Crystal  Symmetry  Theory  CIELAB lightness L*  CIELAB a*  CIELAB yellow-blue coordinate b*  Chroma in the CIE L*a*b* colour space
Co4Ni4Rh  I4/mmm, tetragonal  DFT-r2SCAN  84  1  -1  1
BaNiSi  P4/nmm  r2SCAN+rVV10  71  -1  8  8
Hf2NbAl  P4/mmm  DFT-r2SCAN  79  1  -2  2
LaNi4P12  Im-3, cubic  DFT-r2SCAN  76  3  1  4
Au2AgGa  P4/mmm, tetragonal  DFT-r2SCAN  87  0.00  3  3
Sr2IrIn6  P-3m1, trigonal  DFT-r2SCAN  82  4  5  7
Sr2Pt4Ga3Ge  P-4m2, tetragonal  DFT-r2SCAN  84  -2  9  9
SrCaPd2In4  Amm2, orthorhombic  DFT-r2SCAN  77  -1  -1  2
WAl5  R-3c, rhombohedral  DFT-r2SCAN  78  2  1  3
Mg3Ag2Zn7  R-3m, rhombohedral  DFT-r2SCAN  89  -1  -1  1
CaMgCu10  Pmmm  DFT-r2SCAN  85  3  7  7
Ca2Ni4PtGe3  P-4m2, tetragonal  DFT-r2SCAN  79  3  4  5
YMgPdAu  F-43m, cubic  DFT-r2SCAN  84  6  31  32
Ti3TaAl2C2  P3m1, trigonal  DFT-r2SCAN  71  3  -4  5
Nb2Ru5AlSi2  P4/mbm, tetragonal  DFT-r2SCAN  76  2  -2  3
Mn2AlSi  Pmmm, orthorhombic  DFT-r2SCAN  77  0.00  1  1
Sr4Ag3In  Pmm2, orthorhombic  DFT-r2SCAN  82  -3  9  10
Bi3As  Pmm2, orthorhombic  r2SCAN+rVV10  90  -2  0.00  2
AgBiSbS4  Imma  r2SCAN+rVV10  64  -1  -7  7
Sc3Pt2Sn3  P-62m, hexagonal  DFT-r2SCAN  79  1  2  3
Sr2Rh4CuSn3  P-4m2, tetragonal  DFT-r2SCAN  78  1  3  3
Ge3Te4  R-3m, rhombohedral  r2SCAN+rVV10  80  -2  -2  3
YIrB4  Cmmm, orthorhombic  DFT-r2SCAN  66  -1  -7  8
Co2ZnC  R-3m  DFT-r2SCAN  75  0.00  2  2